A Zr_Ga center in spinel Ga₂ZnO₄ (1-in-8 replacement) was studied in DFT-PBEsol, where its substitution energy equals -1.66 eV. A Sb_Te center (site 1 of 2) in monoclinic Pb₈Se₅Te₃ (C2/m) (1-in-9 replacement) was studied in DFT (LDA) (remark: doubtful: it includes the strain energy of another functional's geometry), where its substitution energy equals 1.40 eV. Ag substituting for Nb in wolframite-type ScNbO4 (P2/c) (1 in 4) was studied in DFT-PBEsol, where its substitution energy equals 11.84 eV. A P_Se center (site 2 of 2) in orthorhombic Zn₂SeTe (Pmm2) (1-in-6 replacement) was studied in PET-OMat-S+D3(BJ) (machine-learned potential), where its substitution energy equals 1.31 eV. Within optB88-vdW, a Nb_Ti center in tetragonal PdTiMg (P4/nmm) (1-in-8 replacement) (remark: doubtful: it includes the strain energy of another functional's geometry) is found to have a substitution energy of 0.44 eV. Within optB88-vdW, a Sn_Sb center in orthorhombic GaIn₃As₂Sb₂ (Pmm2) (1-in-8 replacement) (remark: doubtful: it includes the strain energy of another functional's geometry) is found to have a substitution energy of 0.73 eV. A Ge_As center in orthorhombic Al₂In₂P₃As (Fmm2) (1-in-4 replacement) was studied in DFT-r2SCAN, where its substitution energy equals 2.00 eV. A Na_V center in zircon-type VLuO₄ (I4₁/amd) (1-in-6 replacement) was studied in r²SCAN+rVV10, where its substitution energy equals 13.32 eV. A Mg_In center in monoclinic AlGa₄InP₆ (C2) (1-in-4 replacement) was studied in DFT-HSE06, where its substitution energy equals 0.71 eV. Within DFT-r2SCAN, a Nb_Fe center in L10 FeNi (P4/mmm) (1-in-16 replacement) is found to have a substitution energy of 0.28 eV. Within OFR2, an Al_Ga center (12-fold site) in tetragonal Ga₅IrU (P4/mmm) (1-in-20 replacement) (remark: doubtful: it includes the strain energy of another functional's geometry) is found to have a substitution energy of 0.03 eV. Ge substituting for In (site 2 of 2) in In2GaAl3P6 (Pm) (1 in 4) was studied in rev-vdW-DF2 (remark: doubtful: it includes the strain energy of another functional's geometry), where its substitution energy equals 0.96 eV.